interface between SiO2 and Si(001) in model 3, Si dangling bond (backed by three Si, a centre of the Pb family) near the interface, 0.9 Å into the Si from interface 1, total charge 0, reaction: Si-H + NH3 → Si-NH2 + H2; HISS (remark: one path at one site in one model; not checked against measurements); Ea (forward): 1.45 eV; backward barrier: 1.23 eV; energy change of the reaction (products minus reactants): 0.22 eV